Simulation summary

| formula | system | functional | remark | result |
|---|---|---|---|---|
| Ga-Zn-O in the amorphous phase (Ga:Zn at. ratio 2:1) | Ga atom (bonded to 5 O at 1.88 to 2.10 Å), no defects, quench #5 | r²SCAN with semicore states | such values missed their lab check; a learned potential made the glass; the sign means little, as η is near 1 | NQCC C_Q for Ga-71 -10.4 MHz |
| Ga-Zn-O in the amorphous phase (Ga:Zn at. ratio 5:1) | Ga atom (bonded to 4 O; 3.22 Å from the defect) at an O vacancy (charge 0; the missing O was bonded to 3 Ga; nearest metals Ga at 1.3 Å, Ga at 1.4 Å, Ga at 3.0 Å, Ga at 3.2 Å and Ga at 3.5 Å) | r2SCAN meta-GGA | such values missed their lab check; a learned potential made the glass; includes a lasting rearrangement of the glass | NQCC C_Q for Ga-71 13.1 MHz; electric-field-gradient (EFG) asymmetry η 0.36 |
| In-Ga-O in the amorphous phase (In:Ga at. ratio 1:2) | Ga atom (bonded to 6 O; to 4 O without the defect; 2.92 Å from the defect) at interstitial H (charge +1; as a hydroxyl; nearest metals Ga at 2.3 Å, Ga at 2.7 Å, In at 2.7 Å, Ga at 2.8 Å and Ga at 2.9 Å) | LAK on r²SCAN geometries | such values missed their lab check; a learned potential made the glass; includes a lasting rearrangement of the glass | NQCC C_Q for Ga-71 -11.5 MHz |
| In-Ga-O in the amorphous phase (In:Ga at. ratio 1:1) | Ga atom (bonded to 5 O; 3.33 Å from the defect) at interstitial H (charge -1; as H on metal; nearest metals In at 1.8 Å, In at 2.2 Å, In at 2.5 Å, Ga at 3.0 Å and Ga at 3.2 Å) | r2SCAN meta-GGA | such values missed their lab check; a learned potential made the glass; usually not the lowest form at this charge | NQCC C_Q for Ga-71 10.2 MHz; electric-field-gradient (EFG) asymmetry η 0.43 |
| Ga-Zn-O in the amorphous phase (Ga:Zn at. ratio 1:1) | Ga atom (bonded to 4 O at 1.82 to 1.85 Å), no defects, quench #8 | LAK on r²SCAN geometries | such values missed their lab check; a learned potential made the glass; the sign means little, as η is near 1 | NQCC C_Q for Ga-71 -12.2 MHz |
| Ga2O3 in the amorphous phase | Ga atom (bonded to 5 O; 3.25 Å from the defect) at interstitial H (charge -1; as H on metal; nearest metals Ga at 1.6 Å, Ga at 2.5 Å, Ga at 3.0 Å, Ga at 3.2 Å and Ga at 3.3 Å) | HSE06 on r²SCAN geometries | such values missed their lab check; a learned potential made the glass; usually not the lowest form at this charge; includes a lasting rearrangement of the glass | NQCC C_Q for Ga-71 15.0 MHz |
| In-Ga-O in the amorphous phase (In:Ga at. ratio 1:5) | Ga atom (bonded to 4 O; 3.40 Å from the defect) at interstitial H (charge +1; as a hydroxyl; nearest metals Ga at 2.4 Å, Ga at 2.5 Å, In at 2.5 Å, Ga at 2.7 Å and Ga at 3.3 Å) | r2SCAN meta-GGA | such values missed their lab check; a learned potential made the glass | NQCC C_Q for Ga-71 17.8 MHz; electric-field-gradient (EFG) asymmetry η 0.34 |
| In-Ga-Zn oxide (amorphous, 1:4:1 metal atomic ratio) | Ga atom (bonded to 4 O; 3.50 Å from the defect) at interstitial H (charge -1; as H on metal; nearest metals Ga at 1.6 Å, Ga at 2.1 Å, In at 3.1 Å, Ga at 3.3 Å and Ga at 3.4 Å) | LAK on r²SCAN geometries | such values missed their lab check; a learned potential made the glass; usually not the lowest form at this charge; includes a lasting rearrangement of the glass | NQCC C_Q for Ga-71 19.3 MHz |